Relaxed structures from a DFT study of the reaction SiH2Cl2 → SiH2Cl* + Cl* (dissociative adsorption) on bare Si(100), with buckled dimers (p(2×2))

They can include metastable forms, forms that only their symmetry keeps from distorting, and reference structures, such as a clean host or a free molecule. Many lattices were held, and may come from another functional. Learned potentials proposed many of the starting structures, and made any amorphous part.

A slab (2 Cl, 18 H and 57 Si atoms), relaxed in r2SCAN+rVV10 with the first 32 atoms held:
77
Lattice="10.8715 0 0 0 10.8715 0 0 0 27.5" pbc="T T F"
H 0.814 0.798 6.007
H 6.227 0.815 6
H 1.92 1.904 6.007
H 7.338 1.927 6
H 3.515 3.532 6.007
H 8.969 3.509 6
H 4.622 4.638 6.007
H 10.08 4.62 6
H 6.25 6.233 6.007
H 0.791 6.251 6
H 7.356 7.339 6.007
H 1.903 7.362 6
H 3.533 8.945 6
H 8.951 8.968 6.007
H 4.644 10.056 6
H 10.057 10.074 6.007
Si 0 0 6.928
Si 5.436 0 6.928
Si 2.718 2.718 6.928
Si 8.154 2.718 6.928
Si 0 5.436 6.928
Si 5.436 5.436 6.928
Si 2.718 8.154 6.928
Si 8.154 8.154 6.928
Si 4.077 1.359 8.287
Si 9.513 1.359 8.287
Si 1.359 4.077 8.287
Si 6.795 4.077 8.287
Si 4.077 6.795 8.287
Si 9.513 6.795 8.287
Si 1.359 9.513 8.287
Si 6.795 9.513 8.287
Si 8.145 0.011 9.643
Si 5.481 2.674 9.641
Si 10.828 2.762 9.64
Si 2.706 5.446 9.642
Si 8.164 5.425 9.643
Si 0.045 8.11 9.642
Si 5.389 8.2 9.637
Si 2.728 10.862 9.644
Si 1.335 1.38 10.901
Si 4.096 4.057 10.899
Si 6.769 6.817 10.893
Si 9.533 9.492 10.901
Si 6.818 1.338 11.094
Si 9.495 4.095 11.095
Si 1.382 6.775 11.096
Si 4.057 9.532 11.095
Si 2.722 2.713 12.223
Si 5.437 5.432 12.217
Si 8.156 8.148 12.213
Si 0.002 10.869 12.229
Si 8.158 2.715 12.502
Si 0.006 5.432 12.499
Si 2.726 8.149 12.505
Si 5.443 10.864 12.497
Si 6.645 4.087 13.725
Si 9.501 6.941 13.725
Si 6.804 9.356 13.748
Si 9.666 1.36 13.763
Si 4.086 1.501 13.75
Si 1.369 3.928 13.755
Si 4.242 6.797 13.76
Si 1.215 9.505 13.758
Si 2.028 0.692 14.49
Si 3.434 4.736 14.478
Si 8.86 10.166 14.48
Si 7.512 6.074 14.616
Si 0.459 2.27 15.206
Si 5.007 3.16 15.191
Si 5.887 7.722 15.226
Si 10.42 8.583 15.188
Cl 8.301 5.273 16.89
H 5.472 5.54 17.468
Si 6.723 5.914 18.136
H 6.955 7.334 18.417
Cl 6.941 4.828 19.844

A slab (2 Cl, 18 H and 57 Si atoms), relaxed in r2SCAN+rVV10 with the first 32 atoms held:
77
Lattice="10.8715 0 0 0 10.8715 0 0 0 27.5" pbc="T T F"
H 0.814 0.798 6.007
H 6.227 0.815 6
H 1.92 1.904 6.007
H 7.338 1.927 6
H 3.515 3.532 6.007
H 8.969 3.509 6
H 4.622 4.638 6.007
H 10.08 4.62 6
H 6.25 6.233 6.007
H 0.791 6.251 6
H 7.356 7.339 6.007
H 1.903 7.362 6
H 3.533 8.945 6
H 8.951 8.968 6.007
H 4.644 10.056 6
H 10.057 10.074 6.007
Si 0 0 6.928
Si 5.436 0 6.928
Si 2.718 2.718 6.928
Si 8.154 2.718 6.928
Si 0 5.436 6.928
Si 5.436 5.436 6.928
Si 2.718 8.154 6.928
Si 8.154 8.154 6.928
Si 4.077 1.359 8.287
Si 9.513 1.359 8.287
Si 1.359 4.077 8.287
Si 6.795 4.077 8.287
Si 4.077 6.795 8.287
Si 9.513 6.795 8.287
Si 1.359 9.513 8.287
Si 6.795 9.513 8.287
Si 8.143 0.012 9.642
Si 5.477 2.682 9.642
Si 10.826 2.763 9.641
Si 2.708 5.446 9.644
Si 8.173 5.415 9.64
Si 0.04 8.113 9.64
Si 5.394 8.196 9.636
Si 2.723 10.864 9.646
Si 1.329 1.382 10.907
Si 4.097 4.063 10.911
Si 6.78 6.807 10.882
Si 9.53 9.494 10.903
Si 6.82 1.352 11.088
Si 9.498 4.09 11.106
Si 1.372 6.77 11.088
Si 4.058 9.53 11.088
Si 10.863 0.001 12.24
Si 2.717 2.715 12.231
Si 5.467 5.423 12.217
Si 8.178 8.117 12.199
Si 5.432 0.016 12.478
Si 8.152 2.715 12.517
Si 0.006 5.437 12.51
Si 2.703 8.161 12.485
Si 6.67 4.115 13.749
Si 4.167 6.744 13.709
Si 9.487 6.927 13.74
Si 6.857 9.414 13.675
Si 9.658 1.36 13.788
Si 4.08 1.504 13.759
Si 1.354 3.919 13.769
Si 1.206 9.506 13.76
Si 2.023 0.689 14.493
Si 3.429 4.677 14.495
Si 8.902 10.152 14.524
Si 7.695 5.909 14.888
Si 5.992 7.613 14.918
Si 0.455 2.263 15.223
Si 5.032 3.149 15.191
Si 10.452 8.547 15.206
Cl 8.198 5.419 16.845
Si 5.524 8.388 17.066
H 4.314 9.247 17.072
Cl 7.127 9.567 17.627
H 5.38 7.301 18.061

A slab (2 Cl, 18 H and 57 Si atoms), relaxed in r2SCAN+rVV10 with the first 32 atoms held:
77
Lattice="10.8715 0 0 0 10.8715 0 0 0 27.5" pbc="T T F"
H 0.814 0.797 6.007
H 6.227 0.815 6
H 1.92 1.904 6.007
H 7.338 1.927 6
H 3.515 3.532 6.007
H 8.969 3.509 6
H 4.622 4.638 6.007
H 10.08 4.62 6
H 6.25 6.233 6.007
H 0.791 6.251 6
H 7.356 7.339 6.007
H 1.903 7.362 6
H 3.533 8.945 6
H 8.951 8.968 6.007
H 4.644 10.056 6
H 10.057 10.074 6.007
Si 0 0 6.928
Si 5.436 0 6.928
Si 2.718 2.718 6.928
Si 8.154 2.718 6.928
Si 0 5.436 6.928
Si 5.436 5.436 6.928
Si 2.718 8.154 6.928
Si 8.154 8.154 6.928
Si 4.077 1.359 8.287
Si 9.513 1.359 8.287
Si 1.359 4.077 8.287
Si 6.795 4.077 8.287
Si 4.077 6.795 8.287
Si 9.513 6.795 8.287
Si 1.359 9.513 8.287
Si 6.795 9.513 8.287
Si 8.142 0.003 9.646
Si 5.478 2.68 9.642
Si 10.829 2.761 9.637
Si 2.714 5.448 9.645
Si 8.175 5.417 9.636
Si 0.034 8.114 9.643
Si 5.387 8.202 9.635
Si 2.721 10.87 9.648
Si 1.331 1.39 10.913
Si 4.091 4.048 10.917
Si 6.78 6.812 10.87
Si 9.536 9.498 10.925
Si 6.812 1.339 11.083
Si 9.5 4.091 11.094
Si 1.377 6.78 11.081
Si 4.055 9.536 11.093
Si 2.723 2.716 12.249
Si 5.455 5.452 12.206
Si 8.13 8.136 12.221
Si 0.005 10.869 12.247
Si 5.404 0.04 12.493
Si 8.173 2.69 12.487
Si 0.03 5.418 12.488
Si 2.678 8.186 12.489
Si 6.647 4.026 13.723
Si 4.14 6.758 13.684
Si 9.559 6.937 13.728
Si 6.832 9.46 13.71
Si 9.69 1.387 13.785
Si 4.002 1.483 13.762
Si 1.348 3.913 13.788
Si 1.239 9.589 13.761
Si 3.407 4.698 14.498
Si 7.599 5.983 14.481
Si 8.909 10.198 14.481
Si 2.173 0.547 14.931
Si 5.94 7.641 14.913
Si 4.995 3.13 15.177
Si 10.453 8.602 15.168
Si 0.463 2.268 15.263
Cl 2.831 10.744 16.799
Si 5.465 7.843 17.203
Cl 3.609 7.01 17.534
H 5.442 9.253 17.645
H 6.456 7.074 17.993

A slab (2 Cl, 18 H and 57 Si atoms), relaxed in r2SCAN+rVV10 with the first 32 atoms held:
77
Lattice="10.8715 0 0 0 10.8715 0 0 0 27.5" pbc="T T F"
H 0.814 0.797 6.007
H 6.227 0.815 6
H 1.92 1.904 6.007
H 7.338 1.927 6
H 3.515 3.532 6.007
H 8.969 3.509 6
H 4.622 4.638 6.007
H 10.08 4.62 6
H 6.25 6.233 6.007
H 0.791 6.251 6
H 7.356 7.339 6.007
H 1.903 7.362 6
H 3.533 8.945 6
H 8.951 8.968 6.007
H 4.644 10.056 6
H 10.057 10.074 6.007
Si 0 0 6.928
Si 5.436 0 6.928
Si 2.718 2.718 6.928
Si 8.154 2.718 6.928
Si 0 5.436 6.928
Si 5.436 5.436 6.928
Si 2.718 8.154 6.928
Si 8.154 8.154 6.928
Si 4.077 1.359 8.287
Si 9.513 1.359 8.287
Si 1.359 4.077 8.287
Si 6.795 4.077 8.287
Si 4.077 6.795 8.287
Si 9.513 6.795 8.287
Si 1.359 9.513 8.287
Si 6.795 9.513 8.287
Si 8.143 0.009 9.643
Si 5.484 2.671 9.637
Si 10.827 2.762 9.642
Si 2.71 5.445 9.643
Si 8.163 5.427 9.645
Si 0.045 8.109 9.639
Si 5.39 8.199 9.643
Si 2.727 10.861 9.643
Si 1.339 1.38 10.9
Si 4.103 4.051 10.893
Si 6.77 6.814 10.905
Si 9.533 9.489 10.897
Si 6.815 1.338 11.095
Si 9.489 4.096 11.097
Si 1.379 6.776 11.092
Si 4.056 9.536 11.099
Si 10.867 0.001 12.22
Si 2.723 2.714 12.214
Si 5.436 5.427 12.224
Si 8.154 8.154 12.224
Si 5.431 0.01 12.506
Si 8.146 2.719 12.506
Si 0.003 5.435 12.496
Si 2.714 8.155 12.502
Si 1.379 3.926 13.722
Si 4.224 6.782 13.734
Si 9.661 1.363 13.753
Si 4.084 1.527 13.763
Si 6.627 4.06 13.766
Si 9.514 6.938 13.751
Si 6.795 9.372 13.753
Si 1.204 9.515 13.751
Si 2.026 0.705 14.477
Si 7.458 6.113 14.474
Si 8.852 10.176 14.493
Si 3.377 4.778 14.601
Si 0.459 2.282 15.18
Si 5.887 7.694 15.177
Si 10.423 8.596 15.203
Si 4.994 3.155 15.263
H 2.758 8.297 16.263
Cl 2.32 5.53 16.968
Si 2.845 7.487 17.489
H 4.173 7.416 18.11
Cl 1.483 8.125 18.851

A slab (2 Cl, 18 H and 57 Si atoms), relaxed in r2SCAN+rVV10 with the first 32 atoms held:
77
Lattice="10.8715 0 0 0 10.8715 0 0 0 27.5" pbc="T T F"
H 0.814 0.797 6.007
H 6.227 0.815 6
H 1.92 1.904 6.007
H 7.338 1.927 6
H 3.515 3.532 6.007
H 8.969 3.509 6
H 4.622 4.638 6.007
H 10.08 4.62 6
H 6.25 6.233 6.007
H 0.791 6.251 6
H 7.356 7.339 6.007
H 1.903 7.362 6
H 3.533 8.945 6
H 8.951 8.968 6.007
H 4.644 10.056 6
H 10.057 10.074 6.007
Si 0 0 6.928
Si 5.436 0 6.928
Si 2.718 2.718 6.928
Si 8.154 2.718 6.928
Si 0 5.436 6.928
Si 5.436 5.436 6.928
Si 2.718 8.154 6.928
Si 8.154 8.154 6.928
Si 4.077 1.359 8.287
Si 9.513 1.359 8.287
Si 1.359 4.077 8.287
Si 6.795 4.077 8.287
Si 4.077 6.795 8.287
Si 9.513 6.795 8.287
Si 1.359 9.513 8.287
Si 6.795 9.513 8.287
Si 8.143 0.013 9.642
Si 5.481 2.673 9.642
Si 10.827 2.762 9.641
Si 2.709 5.444 9.644
Si 8.164 5.426 9.644
Si 0.044 8.108 9.64
Si 5.39 8.2 9.638
Si 2.728 10.861 9.644
Si 1.337 1.38 10.902
Si 4.1 4.056 10.902
Si 6.772 6.82 10.894
Si 9.534 9.495 10.895
Si 6.815 1.337 11.097
Si 9.493 4.094 11.095
Si 1.38 6.773 11.094
Si 4.057 9.532 11.096
Si 2.72 2.716 12.225
Si 5.441 5.435 12.219
Si 8.155 8.16 12.212
Si 0.002 10.867 12.226
Si 8.154 2.716 12.504
Si 0 5.434 12.5
Si 2.722 8.147 12.5
Si 5.439 10.866 12.504
Si 6.646 4.09 13.739
Si 4.234 6.792 13.749
Si 9.495 6.948 13.72
Si 9.655 1.349 13.757
Si 4.083 1.508 13.757
Si 1.359 3.926 13.755
Si 6.787 9.348 13.759
Si 1.214 9.503 13.754
Si 2.026 0.691 14.489
Si 3.422 4.737 14.482
Si 8.846 10.157 14.483
Si 7.499 6.094 14.604
Si 0.449 2.262 15.199
Si 5 3.171 15.198
Si 5.859 7.711 15.235
Si 10.426 8.579 15.194
Cl 8.405 5.288 16.898
H 8.035 8.128 17.332
Si 8.219 6.942 18.175
H 9.447 6.93 18.983
Cl 6.604 6.634 19.358

A slab (2 Cl, 18 H and 57 Si atoms), relaxed in r2SCAN+rVV10 with the first 32 atoms held:
77
Lattice="10.8715 0 0 0 10.8715 0 0 0 27.5" pbc="T T F"
H 0.814 0.798 6.007
H 6.227 0.815 6
H 1.92 1.904 6.007
H 7.338 1.927 6
H 3.515 3.532 6.007
H 8.969 3.509 6
H 4.622 4.638 6.007
H 10.08 4.62 6
H 6.25 6.233 6.007
H 0.791 6.251 6
H 7.356 7.339 6.007
H 1.903 7.362 6
H 3.533 8.945 6
H 8.951 8.968 6.007
H 4.644 10.056 6
H 10.057 10.074 6.007
Si 0 0 6.928
Si 5.436 0 6.928
Si 2.718 2.718 6.928
Si 8.154 2.718 6.928
Si 0 5.436 6.928
Si 5.436 5.436 6.928
Si 2.718 8.154 6.928
Si 8.154 8.154 6.928
Si 4.077 1.359 8.287
Si 9.513 1.359 8.287
Si 1.359 4.077 8.287
Si 6.795 4.077 8.287
Si 4.077 6.795 8.287
Si 9.513 6.795 8.287
Si 1.359 9.513 8.287
Si 6.795 9.513 8.287
Si 8.143 0.011 9.642
Si 5.483 2.672 9.637
Si 10.826 2.763 9.642
Si 2.71 5.445 9.643
Si 8.162 5.428 9.645
Si 0.047 8.109 9.638
Si 5.391 8.199 9.643
Si 2.727 10.861 9.643
Si 1.336 1.379 10.899
Si 4.101 4.051 10.895
Si 6.768 6.813 10.906
Si 9.534 9.49 10.892
Si 6.816 1.34 11.095
Si 9.488 4.097 11.097
Si 1.382 6.777 11.093
Si 4.058 9.536 11.098
Si 10.864 0 12.22
Si 2.721 2.713 12.214
Si 5.432 5.429 12.229
Si 8.157 8.154 12.218
Si 5.433 0.01 12.504
Si 8.145 2.722 12.507
Si 0.003 5.437 12.494
Si 2.718 8.157 12.503
Si 1.381 3.932 13.721
Si 4.227 6.79 13.745
Si 9.512 6.938 13.746
Si 6.802 9.373 13.746
Si 1.207 9.519 13.749
Si 9.663 1.37 13.755
Si 4.081 1.524 13.762
Si 6.626 4.064 13.769
Si 2.021 0.711 14.477
Si 7.454 6.121 14.475
Si 8.855 10.185 14.496
Si 3.38 4.782 14.595
Si 0.458 2.292 15.183
Si 5.896 7.704 15.179
Si 10.426 8.594 15.197
Si 4.988 3.158 15.258
H 2.803 8.223 16.242
Cl 2.26 5.497 16.996
Si 2.511 7.507 17.494
H 1.274 7.909 18.176
Cl 4.074 7.662 18.777

A slab (2 Cl, 18 H and 57 Si atoms), relaxed in r2SCAN+rVV10 with the first 32 atoms held:
77
Lattice="10.8715 0 0 0 10.8715 0 0 0 27.5" pbc="T T F"
H 0.814 0.797 6.007
H 6.227 0.815 6
H 1.92 1.904 6.007
H 7.338 1.927 6
H 3.515 3.532 6.007
H 8.969 3.509 6
H 4.622 4.638 6.007
H 10.08 4.62 6
H 6.25 6.233 6.007
H 0.791 6.251 6
H 7.356 7.339 6.007
H 1.903 7.362 6
H 3.533 8.945 6
H 8.951 8.968 6.007
H 4.644 10.056 6
H 10.057 10.074 6.007
Si 0 0 6.928
Si 5.436 0 6.928
Si 2.718 2.718 6.928
Si 8.154 2.718 6.928
Si 0 5.436 6.928
Si 5.436 5.436 6.928
Si 2.718 8.154 6.928
Si 8.154 8.154 6.928
Si 4.077 1.359 8.287
Si 9.513 1.359 8.287
Si 1.359 4.077 8.287
Si 6.795 4.077 8.287
Si 4.077 6.795 8.287
Si 9.513 6.795 8.287
Si 1.359 9.513 8.287
Si 6.795 9.513 8.287
Si 8.143 0.01 9.644
Si 5.478 2.679 9.642
Si 10.827 2.763 9.641
Si 2.708 5.446 9.643
Si 8.173 5.416 9.64
Si 0.038 8.112 9.642
Si 5.394 8.196 9.637
Si 2.726 10.864 9.645
Si 1.336 1.383 10.904
Si 4.098 4.062 10.909
Si 6.781 6.809 10.883
Si 9.526 9.491 10.91
Si 6.819 1.347 11.09
Si 9.498 4.09 11.104
Si 1.371 6.77 11.089
Si 4.059 9.529 11.089
Si 2.721 2.718 12.23
Si 5.47 5.42 12.21
Si 8.168 8.12 12.213
Si 0.001 10.869 12.229
Si 5.43 0.013 12.484
Si 8.154 2.713 12.512
Si 0.004 5.436 12.511
Si 2.703 8.159 12.485
Si 6.667 4.108 13.746
Si 4.172 6.742 13.699
Si 9.482 6.922 13.747
Si 6.847 9.418 13.701
Si 9.671 1.362 13.768
Si 4.078 1.505 13.756
Si 1.356 3.92 13.769
Si 1.211 9.512 13.757
Si 2.029 0.688 14.497
Si 3.432 4.676 14.49
Si 8.913 10.158 14.492
Si 7.689 5.901 14.89
Si 5.988 7.601 14.927
Si 0.454 2.265 15.22
Si 5.029 3.145 15.192
Si 10.443 8.56 15.195
Cl 8.167 5.417 16.857
Cl 3.881 9.691 16.876
Si 5.348 8.233 17.075
H 4.742 7.114 17.834
H 6.46 8.839 17.842

A slab (2 Cl, 18 H and 57 Si atoms), relaxed in r2SCAN+rVV10 with the first 32 atoms held:
77
Lattice="10.8715 0 0 0 10.8715 0 0 0 27.5" pbc="T T F"
H 0.814 0.797 6.007
H 6.227 0.815 6
H 1.92 1.904 6.007
H 7.338 1.927 6
H 3.515 3.532 6.007
H 8.969 3.509 6
H 4.622 4.638 6.007
H 10.08 4.62 6
H 6.25 6.233 6.007
H 0.791 6.251 6
H 7.356 7.339 6.007
H 1.903 7.362 6
H 3.533 8.945 6
H 8.951 8.968 6.007
H 4.644 10.056 6
H 10.057 10.074 6.007
Si 0 0 6.928
Si 5.436 0 6.928
Si 2.718 2.718 6.928
Si 8.154 2.718 6.928
Si 0 5.436 6.928
Si 5.436 5.436 6.928
Si 2.718 8.154 6.928
Si 8.154 8.154 6.928
Si 4.077 1.359 8.287
Si 9.513 1.359 8.287
Si 1.359 4.077 8.287
Si 6.795 4.077 8.287
Si 4.077 6.795 8.287
Si 9.513 6.795 8.287
Si 1.359 9.513 8.287
Si 6.795 9.513 8.287
Si 8.144 0.006 9.645
Si 5.477 2.675 9.635
Si 10.836 2.758 9.645
Si 8.167 5.426 9.645
Si 2.697 5.457 9.635
Si 0.042 8.109 9.639
Si 5.397 8.191 9.645
Si 2.729 10.861 9.645
Si 1.349 1.38 10.915
Si 4.088 4.063 10.874
Si 6.78 6.81 10.915
Si 9.532 9.484 10.903
Si 6.811 1.341 11.088
Si 9.502 4.101 11.093
Si 1.37 6.779 11.1
Si 4.053 9.524 11.092
Si 2.709 2.757 12.215
Si 5.403 5.444 12.2
Si 8.159 8.151 12.247
Si 0.001 10.865 12.226
Si 8.164 2.711 12.484
Si 0 5.434 12.517
Si 2.718 8.151 12.507
Si 5.442 10.86 12.489
Si 9.656 1.351 13.748
Si 4.026 1.461 13.708
Si 1.402 3.956 13.749
Si 6.696 4.135 13.699
Si 4.195 6.741 13.727
Si 9.53 6.949 13.788
Si 6.786 9.366 13.772
Si 1.201 9.498 13.763
Si 1.96 0.703 14.473
Si 7.45 6.194 14.487
Si 8.844 10.172 14.493
Si 4.868 3.294 14.941
Si 3.164 4.991 14.927
Si 0.439 2.295 15.165
Si 5.831 7.705 15.175
Si 10.423 8.614 15.228
Cl 5.425 2.747 16.866
Si 2.52 5.778 17.045
H 2.717 7.247 17.093
Cl 0.496 5.438 17.292
H 3.23 5.137 18.175

A slab (2 Cl, 18 H and 57 Si atoms), relaxed in r2SCAN+rVV10 with the first 32 atoms held:
77
Lattice="10.8715 0 0 0 10.8715 0 0 0 27.5" pbc="T T F"
H 0.814 0.797 6.007
H 6.227 0.815 6
H 1.92 1.904 6.007
H 7.338 1.927 6
H 3.515 3.532 6.007
H 8.969 3.509 6
H 4.622 4.638 6.007
H 10.08 4.62 6
H 6.25 6.233 6.007
H 0.791 6.251 6
H 7.356 7.339 6.007
H 1.903 7.362 6
H 3.533 8.945 6
H 8.951 8.968 6.007
H 4.644 10.056 6
H 10.057 10.074 6.007
Si 0 0 6.928
Si 5.436 0 6.928
Si 2.718 2.718 6.928
Si 8.154 2.718 6.928
Si 0 5.436 6.928
Si 5.436 5.436 6.928
Si 2.718 8.154 6.928
Si 8.154 8.154 6.928
Si 4.077 1.359 8.287
Si 9.513 1.359 8.287
Si 1.359 4.077 8.287
Si 6.795 4.077 8.287
Si 4.077 6.795 8.287
Si 9.513 6.795 8.287
Si 1.359 9.513 8.287
Si 6.795 9.513 8.287
Si 8.147 0.009 9.644
Si 5.479 2.677 9.635
Si 10.834 2.757 9.644
Si 8.162 5.426 9.646
Si 2.697 5.457 9.636
Si 0.045 8.112 9.639
Si 5.396 8.188 9.646
Si 2.73 10.856 9.645
Si 1.343 1.371 10.909
Si 4.092 4.067 10.876
Si 6.773 6.805 10.92
Si 9.54 9.492 10.902
Si 6.813 1.344 11.088
Si 9.499 4.1 11.091
Si 1.375 6.785 11.101
Si 4.054 9.521 11.094
Si 2.71 2.746 12.193
Si 5.393 5.448 12.224
Si 8.163 8.152 12.228
Si 0 10.87 12.243
Si 8.162 2.714 12.49
Si 0 5.437 12.503
Si 2.719 8.155 12.52
Si 5.444 10.86 12.484
Si 4.019 1.456 13.695
Si 1.412 3.956 13.713
Si 6.692 4.131 13.711
Si 6.808 9.372 13.749
Si 9.659 1.369 13.771
Si 4.192 6.755 13.763
Si 9.527 6.952 13.767
Si 1.203 9.501 13.784
Si 1.957 0.71 14.485
Si 7.449 6.195 14.485
Si 8.86 10.182 14.502
Si 4.859 3.283 14.937
Si 3.156 4.979 14.927
Si 0.447 2.33 15.172
Si 5.86 7.723 15.169
Si 10.421 8.599 15.233
Cl 5.413 2.719 16.857
H 0.834 5.679 16.919
Si 2.293 5.44 17.057
Cl 3.125 7.158 17.834
H 2.534 4.335 18.011

A slab (2 Cl, 18 H and 57 Si atoms), relaxed in r2SCAN+rVV10 with the first 32 atoms held:
77
Lattice="10.8715 0 0 0 10.8715 0 0 0 27.5" pbc="T T F"
H 0.814 0.798 6.007
H 6.227 0.815 6
H 1.92 1.904 6.007
H 7.338 1.927 6
H 3.515 3.532 6.007
H 8.969 3.509 6
H 4.622 4.638 6.007
H 10.08 4.62 6
H 6.25 6.233 6.007
H 0.791 6.251 6
H 7.356 7.339 6.007
H 1.903 7.362 6
H 3.533 8.945 6
H 8.951 8.968 6.007
H 4.644 10.056 6
H 10.057 10.074 6.007
Si 0 0 6.928
Si 5.436 0 6.928
Si 2.718 2.718 6.928
Si 8.154 2.718 6.928
Si 0 5.436 6.928
Si 5.436 5.436 6.928
Si 2.718 8.154 6.928
Si 8.154 8.154 6.928
Si 4.077 1.359 8.287
Si 9.513 1.359 8.287
Si 1.359 4.077 8.287
Si 6.795 4.077 8.287
Si 4.077 6.795 8.287
Si 9.513 6.795 8.287
Si 1.359 9.513 8.287
Si 6.795 9.513 8.287
Si 8.143 0.011 9.643
Si 5.477 2.68 9.642
Si 10.828 2.762 9.641
Si 2.708 5.446 9.644
Si 8.173 5.417 9.64
Si 0.038 8.112 9.643
Si 5.394 8.196 9.636
Si 2.726 10.865 9.645
Si 1.335 1.384 10.904
Si 4.097 4.062 10.909
Si 6.78 6.81 10.884
Si 9.526 9.492 10.909
Si 6.82 1.348 11.09
Si 9.498 4.091 11.103
Si 1.372 6.771 11.09
Si 4.059 9.53 11.089
Si 2.719 2.718 12.233
Si 5.47 5.419 12.212
Si 8.168 8.122 12.214
Si 0 10.87 12.23
Si 5.429 0.014 12.485
Si 8.155 2.713 12.512
Si 0.005 5.435 12.511
Si 2.705 8.161 12.487
Si 6.67 4.108 13.746
Si 4.173 6.742 13.7
Si 9.484 6.923 13.744
Si 6.846 9.419 13.704
Si 9.673 1.364 13.77
Si 4.078 1.507 13.759
Si 1.354 3.918 13.773
Si 1.213 9.515 13.756
Si 2.028 0.693 14.502
Si 3.43 4.678 14.494
Si 8.913 10.16 14.492
Si 7.694 5.9 14.891
Si 5.99 7.599 14.93
Si 0.451 2.267 15.23
Si 5.03 3.149 15.191
Si 10.444 8.562 15.189
Cl 8.186 5.411 16.854
Cl 3.696 9.494 16.861
Si 5.305 8.197 17.074
H 4.817 7.03 17.845
H 6.355 8.915 17.831
